Simulation summary

1. Ag segregant at the Σ3 (112)[1-10] STGB in bcc Mo, solute coverage of one atom per 0.73 nm²: DFT (PBEsol) (remark: only its sign in r2SCAN was checked against measurements) Δ(2γ_int) per solute atom in the Rice-Wang model, solute in the as-cleaved position (negative = embrittling) -1.41 eV
2. silicon at the coincidence-lattice interface of iridium (111) with the (0001) face of β-phase Si3N4, 1 solute per 1.60 nm², 25:3 surface unit cell match, twist angle 30°, Si3N4 strain 3.2% and 3.2%: RPBE (remark: the same calculation in r2SCAN missed its lab check; an idealized interface, with no sites tried inside the Si3N4) Rice-Wang change in work of separation per solute atom, solute on the Ir fracture surface (negative if embrittling) 0.25 eV
3. interstitial C at the Σ3 (112)[1-10] symmetric tilt grain boundary in fluorite CoSi2, one solute atom per 1.04 nm²: DFT (PBEsol) (remark: not checked against measurements; the fracture surfaces are metastable) Δ(2γ_int) per solute atom in the Rice-Wang model, solute in the as-cleaved position (negative = embrittling) 0.07 eV
4. W at the Σ3 (112)[1-10] symmetric tilt grain boundary in fcc Ir, one solute atom per 0.72 nm²: r2SCAN meta-GGA (remark: only its sign was checked against measurements) Rice-Wang strengthening energy per solute atom (positive = strengthening, negative = embrittling), solute in its most stable site on either fracture surface -0.29 eV, W_sep(segregated) − W_sep(clean), solute at the lowest-energy site on either fracture surface -0.06 J/m²
5. S at the Ir(111)/Ti(0001) coincidence interface, one solute per 1.02 nm² of interface, lattice-matched at 16:13 surface cells with a 13.9° twist, mismatch strain of 2.7% and 2.7% taken up by Ti: r2SCAN meta-GGA (remark: this method missed its lab check; an idealized interface, with no sites tried inside the Ti; the interface's composition is only metastable; a lower structure may exist; a lower, rearranged form isn't counted; the conductor would break within itself first) Rice-Wang change in work of separation per solute atom, solute on the Ti fracture surface (negative if embrittling) -4.68 eV, solute-induced change in work of separation, with the solute on the Ti side after fracture -0.73 J/m²
6. silver impurity at the CSL Σ5 (310)[001] symmetric tilt boundary in fcc rhodium, solute coverage of one atom per 0.91 nm²: RPBE (remark: only its sign in r2SCAN was checked against measurements) Δ(2γ_int) per solute atom in the Rice-Wang model, solute in the as-cleaved position (negative = embrittling) -0.47 eV
7. interstitial N at the coincidence interface of B20 CoSi(001) with N-terminated TiN(111), one solute atom per 1.15 nm², matched at 6:15 surface cells, rotated by 0°, TiN strained by 1.5% and -2.4%: RPBE (remark: the same calculation in r2SCAN missed its lab check; an idealized interface, with no sites tried inside the TiN; the host has moments that may be an artifact; the interface was relaxed in a higher electronic state) Rice-Wang ΔW_sep per solute, solute retained on the cleaved CoSi surface (< 0 embrittling) 0.03 eV
8. interstitial C at the coincidence interface of Al-terminated θ-CuAl2(001) with TiN(001), one solute atom per 0.72 nm², matched at 1:4 surface cells, rotated by 0°, TiN strained by 0.3% and 0.3%: DFT (PBEsol) (remark: the same calculation in r2SCAN missed its lab check; an idealized interface, with no sites tried inside the TiN) Rice-Wang ΔW_sep per solute, solute retained on the cleaved TiN surface (< 0 embrittling) 0.92 eV